scalar-relativistic Hartree-Fock run on isolated neutral Mn–Rb diatomic system, lowest electronic state found, spin-unrestricted (remark: unlike r2SCAN's) finished: net number of unpaired spins (2 Å apart) = 6, net number of unpaired spins (2.2 Å apart) = 6, net number of unpaired spins (2.4 Å apart) = 6, net number of unpaired spins (2.6 Å apart) = 6, net number of unpaired spins (2.8 Å apart) = 6, net number of unpaired spins (3 Å apart) = 6
scalar-relativistic r2SCAN run on isolated neutral Xe–Hf diatomic system, lowest electronic state found, spin-unrestricted finished: net number of unpaired spins (0.4 Å apart) = 2, net number of unpaired spins (0.5 Å apart) = 2, net number of unpaired spins (0.6 Å apart) = 0.00, net number of unpaired spins (0.7 Å apart) = 0.00, net number of unpaired spins (0.8 Å apart) = 0.00, net number of unpaired spins (0.9 Å apart) = 0.00
scalar-relativistic ωB97M-V run on an isolated pair of neutral Au and Tl atoms, lowest electronic state found, spin-unrestricted (remark: unlike r2SCAN's) finished: net number of unpaired spins (0.5 Å apart) = 2
scalar-relativistic r2SCAN run on isolated neutral Br–In diatomic system, lowest electronic state found, spin-unrestricted finished: net number of unpaired spins (0.8 Å apart) = 0.00, net number of unpaired spins (0.9 Å apart) = 0.00, net number of unpaired spins (1 Å apart) = 0.00, net number of unpaired spins (1.1 Å apart) = 0.00, net number of unpaired spins (1.2 Å apart) = 0.00, net number of unpaired spins (1.3 Å apart) = 0.00
scalar-relativistic MP2 run on Ge–Ge pair (neutral atoms, isolated), lowest electronic state found, spin-unrestricted (remark: unlike r2SCAN's) finished: net number of unpaired spins (1.8 Å apart) = 0.00
scalar-relativistic ωB97M-V run on isolated neutral In–Hf diatomic system, lowest electronic state found, spin-unrestricted (remark: unlike r2SCAN's) finished: net number of unpaired spins (1 Å apart) = 3, net number of unpaired spins (1.6 Å apart) = 1
scalar-relativistic LDA run on an isolated pair of neutral Rh and Pd atoms, lowest electronic state found, spin-unrestricted (remark: unlike r2SCAN's) finished: net number of unpaired spins (0.7 Å apart) = 3, net number of unpaired spins (0.8 Å apart) = 3
scalar-relativistic r2SCAN run on isolated neutral Cr–Ga diatomic system, lowest electronic state found, spin-unrestricted (remark: spin-contaminated, so the true ground state's may differ) finished: net number of unpaired spins (1.3 Å apart) = 3, net number of unpaired spins (1.4 Å apart) = 3, net number of unpaired spins (1.5 Å apart) = 3, net number of unpaired spins (1.6 Å apart) = 5, net number of unpaired spins (1.8 Å apart) = 5, net number of unpaired spins (2 Å apart) = 5
scalar-relativistic MP2 run on Mn–Mn pair (neutral atoms, isolated), lowest electronic state found, spin-unrestricted (remark: less sure, as one determinant describes the pair poorly; unlike r2SCAN's) finished: net number of unpaired spins (2.4 Å apart) = 12
scalar-relativistic Hartree-Fock run on isolated neutral V–Hg diatomic system, lowest electronic state found, spin-unrestricted (remark: unlike r2SCAN's) finished: net number of unpaired spins (0.9 Å apart) = 5, net number of unpaired spins (1 Å apart) = 5, net number of unpaired spins (1.1 Å apart) = 5
scalar-relativistic Hartree-Fock run on isolated neutral Al–Ca diatomic system, lowest electronic state found, spin-unrestricted (remark: unlike r2SCAN's) finished: net number of unpaired spins (0.8 Å apart) = 3, net number of unpaired spins (1.1 Å apart) = 1, net number of unpaired spins (1.8 Å apart) = 1, net number of unpaired spins (2 Å apart) = 1, net number of unpaired spins (2.6 Å apart) = 1
scalar-relativistic CCSD(T) run on isolated neutral Ne–Mn diatomic system, lowest electronic state found, spin-unrestricted (remark: unlike r2SCAN's) finished: net number of unpaired spins (0.3 Å apart) = 1, net number of unpaired spins (0.45 Å apart) = 1, net number of unpaired spins (0.8 Å apart) = 1, net number of unpaired spins (1.3 Å apart) = 5
scalar-relativistic r2SCAN run on an isolated pair of neutral Ca and Cd atoms, lowest electronic state found, spin-unrestricted finished: net number of unpaired spins (0.25 Å apart) = 0.00, net number of unpaired spins (0.3 Å apart) = 0.00, net number of unpaired spins (0.35 Å apart) = 0.00, net number of unpaired spins (0.4 Å apart) = 0.00, net number of unpaired spins (0.45 Å apart) = 0.00, net number of unpaired spins (0.5 Å apart) = 4
scalar-relativistic r2SCAN run on isolated neutral Ar–Cd diatomic system, lowest electronic state found, spin-unrestricted finished: net number of unpaired spins (2.4 Å apart) = 0.00, net number of unpaired spins (2.6 Å apart) = 0.00, net number of unpaired spins (2.8 Å apart) = 0.00, net number of unpaired spins (3 Å apart) = 0.00, net number of unpaired spins (3.25 Å apart) = 0.00, net number of unpaired spins (3.5 Å apart) = 0.00
scalar-relativistic r2SCAN run on an isolated pair of neutral Kr and Ru atoms, lowest electronic state found, spin-unrestricted (remark: the basis may hold a barely bound electron too tightly; spin-contaminated, so the true ground state's may differ) finished: net number of unpaired spins (0.35 Å apart) = 0.00
scalar-relativistic LDA run on isolated neutral Be–V diatomic system, lowest electronic state found, spin-unrestricted (remark: unlike r2SCAN's) finished: net number of unpaired spins (0.25 Å apart) = 3, net number of unpaired spins (1.3 Å apart) = 1, net number of unpaired spins (1.4 Å apart) = 1, net number of unpaired spins (1.5 Å apart) = 3
scalar-relativistic LDA run on isolated neutral Ni–Os diatomic system, lowest electronic state found, spin-unrestricted (remark: unlike r2SCAN's) finished: net number of unpaired spins (1.5 Å apart) = 2
scalar-relativistic r2SCAN run on isolated neutral Na–Xe diatomic system, lowest electronic state found, spin-unrestricted finished: net number of unpaired spins (2.2 Å apart) = 1, net number of unpaired spins (2.4 Å apart) = 1, net number of unpaired spins (2.6 Å apart) = 1, net number of unpaired spins (2.8 Å apart) = 1, net number of unpaired spins (3 Å apart) = 1, net number of unpaired spins (3.25 Å apart) = 1
scalar-relativistic PBE0 run on isolated neutral Se–Hg diatomic system, lowest electronic state found, spin-unrestricted (remark: unlike r2SCAN's) finished: net number of unpaired spins (0.35 Å apart) = 2, net number of unpaired spins (2.4 Å apart) = 0.00
scalar-relativistic r2SCAN run on isolated neutral Be–C diatomic system, lowest electronic state found, spin-unrestricted finished: net number of unpaired spins (0.25 Å apart) = 0.00, net number of unpaired spins (0.3 Å apart) = 0.00, net number of unpaired spins (0.35 Å apart) = 0.00, net number of unpaired spins (0.4 Å apart) = 0.00, net number of unpaired spins (0.45 Å apart) = 0.00, net number of unpaired spins (0.5 Å apart) = 0.00
scalar-relativistic r2SCAN run on an isolated pair of neutral K and Rh atoms, lowest electronic state found, spin-unrestricted finished: net number of unpaired spins (0.6 Å apart) = 0.00, net number of unpaired spins (0.7 Å apart) = 0.00, net number of unpaired spins (0.8 Å apart) = 0.00, net number of unpaired spins (0.9 Å apart) = 0.00, net number of unpaired spins (1 Å apart) = 0.00, net number of unpaired spins (1.1 Å apart) = 0.00
scalar-relativistic r2SCAN run on isolated neutral Zr–Lu diatomic system, lowest electronic state found, spin-unrestricted finished: net number of unpaired spins (2.4 Å apart) = 5
scalar-relativistic MP2 run on isolated neutral Se–Sr diatomic system, lowest electronic state found, spin-unrestricted (remark: unlike r2SCAN's) finished: net number of unpaired spins (1.2 Å apart) = 0.00, net number of unpaired spins (1.3 Å apart) = 0.00
scalar-relativistic LDA run on an isolated pair of neutral Si and Hf atoms, lowest electronic state found, spin-unrestricted (remark: unlike r2SCAN's) finished: net number of unpaired spins (0.5 Å apart) = 2, net number of unpaired spins (1.3 Å apart) = 0.00, net number of unpaired spins (1.6 Å apart) = 0.00
scalar-relativistic MP2 run on isolated neutral Pd–Sb diatomic system, lowest electronic state found, spin-unrestricted (remark: unlike r2SCAN's) finished: net number of unpaired spins (1.6 Å apart) = 1
scalar-relativistic r2SCAN run on isolated neutral Mg–W diatomic system, lowest electronic state found, spin-unrestricted finished: net number of unpaired spins (0.7 Å apart) = 2, net number of unpaired spins (0.8 Å apart) = 2, net number of unpaired spins (0.9 Å apart) = 2, net number of unpaired spins (1 Å apart) = 2, net number of unpaired spins (1.1 Å apart) = 2, net number of unpaired spins (1.2 Å apart) = 2
scalar-relativistic PBE0 run on an isolated pair of neutral Rh and Pb atoms, lowest electronic state found, spin-unrestricted (remark: unlike r2SCAN's) finished: net number of unpaired spins (0.5 Å apart) = 3
scalar-relativistic r2SCAN run on isolated neutral N–W diatomic system, lowest electronic state found, spin-unrestricted finished: net number of unpaired spins (0.5 Å apart) = 1, net number of unpaired spins (0.6 Å apart) = 1, net number of unpaired spins (0.7 Å apart) = 1, net number of unpaired spins (0.8 Å apart) = 1, net number of unpaired spins (0.9 Å apart) = 3, net number of unpaired spins (1 Å apart) = 3
scalar-relativistic CCSD(T) run on isolated neutral V–Kr diatomic system, lowest electronic state found, spin-unrestricted (remark: unlike r2SCAN's) finished: net number of unpaired spins (1.4 Å apart) = 3, net number of unpaired spins (1.6 Å apart) = 3, net number of unpaired spins (1.8 Å apart) = 3, net number of unpaired spins (2 Å apart) = 3, net number of unpaired spins (2.2 Å apart) = 3, net number of unpaired spins (2.4 Å apart) = 3
scalar-relativistic r2SCAN run on isolated neutral Ba–Hg diatomic system, lowest electronic state found, spin-unrestricted (remark: spin-contaminated, so the true ground state's may differ) finished: net number of unpaired spins (3.25 Å apart) = 0.00, net number of unpaired spins (3.5 Å apart) = 0.00
scalar-relativistic r2SCAN run on isolated neutral C–Te diatomic system, lowest electronic state found, spin-unrestricted finished: net number of unpaired spins (0.15 Å apart) = 2, net number of unpaired spins (0.2 Å apart) = 2, net number of unpaired spins (0.25 Å apart) = 2, net number of unpaired spins (0.3 Å apart) = 2, net number of unpaired spins (0.35 Å apart) = 2, net number of unpaired spins (0.4 Å apart) = 2
scalar-relativistic r2SCAN run on isolated neutral Al–Sn diatomic system, lowest electronic state found, spin-unrestricted (remark: the basis may hold a barely bound electron too tightly) finished: net number of unpaired spins (0.4 Å apart) = 1